## Cu (space group Fm-3m), In-Rh pair (In on Cu's site and Rh on Cu's site), 108-site supercell
r²SCAN results
remark: this method missed its lab check on indium's pairs in Cu and Ag
binding energy E$_{b}$ in the most energetically favorable arrangement identified (positive values indicate attraction): 0.138 eV

## Na adatom on free-standing bicrystalline graphene with a pentagon-heptagon tilt boundary, θ = 21.8°
r2SCAN+rVV10 results
remark: this method missed its lab check
E$_{bind}$ at the most favourable binding site, free-atom reference, positive when bound: 1.42 eV
relative energy of the permeation transition state (reference: isolated atom): 8.51 eV
adsorption energy at the most stable site relative to bulk Na, negative if more stable than the bulk: -0.29 eV
saddle-point energy for Na permeation through the sheet, relative to bulk Na: 9.65 eV
energy relative to an adatom on the pristine sheet at its deepest site: -0.50 eV
energy at the through-sheet saddle point with respect to an adatom on the defect-free sheet: 9.44 eV

## one Ir atom on free-standing graphene with a single C vacancy under 2% biaxial tensile strain
HSE06+rVV10 on r2SCAN+rVV10 geometries results
remark: the same calculation in r2SCAN+rVV10 missed its lab check
E$_{bind}$ at the most favourable binding site, free-atom reference, positive when bound: 9.98 eV
energy relative to an adatom on the pristine sheet at its deepest site: -8.63 eV

## CuAl$_{2}$ (space group I4/mcm), pair of hydrogen and nitrogen interstitials, θ-phase supercell with 96 sites, d(H–N) = 4.45 Å, no host neighbors in common, H–Al CN = 2, N–Al CN = 4
r²SCAN results
remark: not checked against measurements
binding energy E$_{b}$ (positive values indicate an attractive interaction): 0.019 eV

## Al (space group Fm$\bar{3}$m), Cu on one Al site paired with F displaced from the center of a second, vacant Al site, separated by 3.36 Å, their lattice sites by 4.88 Å, 2 host atoms adjacent to both, 3 Al around F, 108-site supercell
RPBE on rescaled r2SCAN geometries results
remark: the same calculation in r2SCAN missed its lab check on indium's pairs in Cu and Ag; takes r2SCAN's k-mesh correction, which is too large for this functional; may include binding to the vacancy beside F; may not be converged with the k-mesh
binding energy E$_{b}$ (positive values indicate an attractive interaction): 0.044 eV

## one strontium atom on an unsupported 1H-phase MoS$_{2}$ monolayer with one sulfur vacancy on the upper side
HSE06+rVV10 on r2SCAN+rVV10 geometries results
remark: the same calculation in r2SCAN+rVV10 missed its lab check
E$_{bind}$ at the most favourable binding site, free-atom reference, positive when bound: 4.48 eV
energy relative to an adatom on the pristine sheet at its deepest site: -2.84 eV

## one Ga atom on free-standing monolayer h-BN with a four-atom hole (one N and its three neighbours)
r2SCAN+rVV10 results
remark: this method missed its lab check
E$_{bind}$ at the most favourable binding site, free-atom reference, positive when bound: 6.79 eV
adsorption energy at the most stable site relative to bulk Ga, negative if more stable than the bulk: -3.75 eV
energy relative to an adatom on the pristine sheet at its deepest site: -6.46 eV

## one Cu atom on free-standing monolayer 1H-TaS2 with O in place of one S of the upper face
rev-vdW-DF2 results
remark: the same calculation in r2SCAN+rVV10 missed its lab check
E$_{bind}$ at the most favourable binding site, free-atom reference, positive when bound: 3.09 eV
relative energy of the permeation transition state (reference: isolated atom): -0.25 eV
adsorption energy at the most stable site relative to bulk Cu, negative if more stable than the bulk: 0.51 eV
saddle-point energy for Cu permeation through the sheet, relative to bulk Cu: 3.35 eV
energy relative to an adatom on the pristine sheet at its deepest site: -0.02 eV
energy at the through-sheet saddle point with respect to an adatom on the defect-free sheet: 2.81 eV